DFT results

## Al₄P₂BiSb (Pmm2)
GGA-PBEsol results
lowest optical phonon frequency at Γ (imaginary shown as negative): 43.19 cm-1

## manganese(II) selenide (P6₃/mmc), +1% uniaxial strain along [0001]
GGA-PBE results
lowest optical phonon frequency at Γ (imaginary shown as negative): 83.28 cm-1

## Ga₇BP₈ (Pm), on the lattice of Ga7BAs8
GFN1-xTB (tight binding) results
lowest optical phonon frequency at Γ (imaginary shown as negative): 75.51 cm-1

## gold monochloride (P4₂/ncm)
PBE+D3(BJ) results
lowest optical phonon frequency at Γ (imaginary shown as negative): 26.61 cm-1
average high-frequency dielectric constant: 5.382
orientationally averaged refractive index in the long-wavelength limit: 2.320

## 3R-copper indium oxide
PW91 results
lowest optical phonon frequency at Γ (imaginary shown as negative): 115.9 cm-1

## LuAl3O6 (R3)
MACE-MPA-0+D3(BJ) (machine-learned potential) results
lowest optical phonon frequency at Γ (imaginary shown as negative): 160.7 cm-1

## NiCoHfSi₂ (Cmme)
PET-OMat-S (machine-learned potential) results
lowest optical phonon frequency at Γ (imaginary shown as negative): 86.16 cm-1

## B3PAsSb (P3m1)
PET-OMAD-S (machine-learned potential) results
lowest optical phonon frequency at Γ (imaginary shown as negative): 94.50 cm-1

## zirconium orthogermanate (Pmn2₁)
MACE-MPA-0+D3(BJ) (machine-learned potential) results
lowest optical phonon frequency at Γ (imaginary shown as negative): 97.01 cm-1

## TiHfPb₂O₆ (R3m)
SevenNet-0 (machine-learned potential) results
lowest optical phonon frequency at Γ (imaginary shown as negative): -62.20 cm-1

## AlTiBi₂O₆ (R3)
MACE-MPA-0 (machine-learned potential) results
lowest optical phonon frequency at Γ (imaginary shown as negative): 72.37 cm-1

## WTi (Pm-3m), -1% biaxial strain in the (001) plane
PET-OMAD-S (machine-learned potential) results
lowest optical phonon frequency at Γ (imaginary shown as negative): 261.9 cm-1

## L12 TaIr3 (Pm-3m)
SevenNet-0 (machine-learned potential) results
lowest optical phonon frequency at Γ (imaginary shown as negative): 67.20 cm-1

## Ga₂TeS (R-3m)
GGA-PBE results
lowest optical phonon frequency at Γ (imaginary shown as negative): 60.05 cm-1

## Sr₆CN₂S (P4/mmm)
GGA-PBEsol results
lowest optical phonon frequency at Γ (imaginary shown as negative): -182.6 cm-1

## Ge₂Si₃C₃Sn₂ (P3m1)
MACE-MPA-0 (machine-learned potential) results
lowest optical phonon frequency at Γ (imaginary shown as negative): 38.58 cm-1